- W4Se7Te (P3m1), neutral W vacancy (site 3 of 4), 36-atom cell: r²SCAN+rVV10 (remark: doubtful: the moment doesn't fit the electron count, so bands are partly filled on this k-mesh) net spin moment of the cell 0.716 μB, largest spin moment on one atom 0.062 μB
- tetragonal Ba1 O4 Sr1 Ti1 (I4mm, no. 107), neutral missing O atom (site 1 of 3), 35-atom cell: PBEsol (remark: doubtful: the moment doesn't fit the electron count, so bands are partly filled on this k-mesh) net spin moment of the cell 1.109 μB, largest spin moment on one atom 0.086 μB
- hexagonal cadmium(II) sulfide, Au substitutional on Cd, 1 in 18: PBE net spin moment of the cell 0.988 μB, largest spin moment on one atom 0.235 μB
- orthorhombic lithium manganese orthosilicate (Fmm2, no. 42), neutral missing O atom (site 2 of 2), 32-atom cell: rSCAN net spin moment of the cell 0.000 μB, largest spin moment on one atom 4.453 μB
- In3AlP3As (R3m), neutral P vacancy, 32-atom cell: PBE (remark: doubtful: the moment doesn't fit the electron count, so bands are partly filled on this k-mesh) net spin moment of the cell 0.851 μB, largest spin moment on one atom 0.126 μB
- trigonal Ga1 In2 P3 (P3m1, no. 156), neutral P self-interstitial, 24-atom cell: PBEsol (remark: doubtful) net spin moment of the cell 0.111 μB, largest spin moment on one atom 0.017 μB
- baddeleyite-type hafnium dioxide, neutral missing Hf atom, 24-atom cell: r²SCAN+D3(BJ) net spin moment of the cell 4 μB, largest spin moment on one atom 0.753 μB
- trigonal Pt1 S1 Se1 (P3m1, no. 156), Bi substitutional on Pt (next to 6 Se), 1 in 8: LDA (remark: doubtful) net spin moment of the cell 0.000 μB, largest spin moment on one atom 0.000 μB
- lithium niobite (LiNbO$_{2}$), neutral missing Nb atom, 32-atom cell: HSE03 (remark: doubtful) net spin moment of the cell 0.001 μB, largest spin moment on one atom 0.001 μB
- rhombohedral Al1 In1 O6 Sc2 (R3, no. 146), Si substitutional on Al, 1 in 4: r²SCAN+rVV10 (remark: doubtful) net spin moment of the cell 0.407 μB, largest spin moment on one atom 0.013 μB
- trigonal Al2 Lu1 O6 Sc1 (P$\bar{3}$m1, no. 164), N substitutional on O (site 1 of 3), 1 in 18: r²SCAN net spin moment of the cell 1 μB, largest spin moment on one atom 0.486 μB
- monoclinic Al1 N5 Sc4 (C2/m, no. 12), neutral missing Sc atom (site 1 of 2), 30-atom cell: PBEsol (remark: doubtful) net spin moment of the cell 0.407 μB, largest spin moment on one atom 0.061 μB
- Na2PdC2 (P-3m1), Ag substituting for Pd, 1 in 6: HSE06 (remark: doubtful) net spin moment of the cell 0.500 μB, largest spin moment on one atom 0.010 μB
- trigonal lanthanum yttriate (P$\bar{3}$m1, no. 164), Ba substitutional on Y, 16.7% Ba: PBEsol net spin moment of the cell 1.001 μB, largest spin moment on one atom 0.106 μB
- NiWO4 (P2/c), Cr substituting for Ni, 1 in 4: PBE net spin moment of the cell 7.999 μB, largest spin moment on one atom 2.729 μB
- trigonal Hf1 Se4 Zr1 (P$\bar{3}$m1, no. 164), neutral missing Zr atom, 36-atom cell: r²SCAN (remark: doubtful: the moment doesn't fit the electron count, so bands are partly filled on this k-mesh) net spin moment of the cell 2.256 μB, largest spin moment on one atom 0.250 μB
- rhombohedral aluminium selenide (R3, no. 146), neutral missing Al atom (3-fold site), 30-atom cell: r²SCAN (remark: doubtful: the moment doesn't fit the electron count, so bands are partly filled on this k-mesh) net spin moment of the cell 0.614 μB, largest spin moment on one atom 0.069 μB
- SrCaTi2O6 (Cmcm), Fe substituting for Ti, 25% Fe: PBEsol net spin moment of the cell 2 μB, largest spin moment on one atom 1.659 μB
- hexagonal Mn3 O8 Zn2 (P6$_{3}$mc, no. 186), Al substitutional on Zn (6-fold site), 1 in 4: PBEsol net spin moment of the cell 17 μB, largest spin moment on one atom 2.274 μB
- trigonal La5 O9 Y1 (P3m1, no. 156), neutral missing La atom (site 3 of 5), 45-atom cell: PBEsol net spin moment of the cell 3 μB, largest spin moment on one atom 0.301 μB
- orthorhombic disilicon dinitride oxide (Cmc2$_{1}$, no. 36), neutral missing N atom, 30-atom cell: r²SCAN net spin moment of the cell 1 μB, largest spin moment on one atom 0.186 μB
- tetragonal Cd1 Mg2 O4 Zn1 (P4/mmm, no. 123), P substitutional on O (next to 2 Cd and 4 Mg), 1 in 16: PBEsol (remark: doubtful) net spin moment of the cell 0.259 μB, largest spin moment on one atom 0.048 μB
- trigonal Mg1 O2 Zn1 (P3m1, no. 156), Ag substitutional on Zn (site 1 of 2), 1 in 8: PBE net spin moment of the cell 1 μB, largest spin moment on one atom 0.302 μB
- MgS (P63mc), neutral Mg vacancy (site 3 of 4), 64-atom cell: PBE net spin moment of the cell 2 μB, largest spin moment on one atom 0.552 μB